Task: estimate the RPBE on r2SCAN+rVV10 geometries result for a shorted capacitor of polar (Pca21) Hf0.5Zr0.5O2 (111) between Ru(0001) electrodes (6 cation planes thick, ordered alloy, hcp Ru strained to fit the film, abrupt single-domain model, polarization counted from cubic fluorite, with 1/4 O added for each outermost cation at its top interface, polarized toward the top interface) (remark: the same calculation in HSE06 missed its lab check).
Answer: electron injection barrier at the electrode from which the polarization points away 1.64 eV, n-type SBH (polarization into the interface) 1.77 eV, hole barrier height for polarization directed away from the interface 2.50 eV and Φ_p (P pointing toward the interface) 2.37 eV